Simulation summary

Calculations on Se on Si's site next to interstitial H in diamond cubic Si (Fd-3m) (charge 0, spin 1/2, about C3v symmetry, nucleus: Si with 4 Si at 2.35 to 2.36 Å, 3.76 Å from the atom with the most spin, mean of 6 alike) with PBEsol on HSE06 geometries (remark: the cell is far too small for this state; the isotropic part lacks core polarization) yield an isotropic ²⁹Si hyperfine coupling a of -18.6 MHz and an axial ²⁹Si hyperfine coupling b (A∥ = a + 2b) of -0.77 MHz.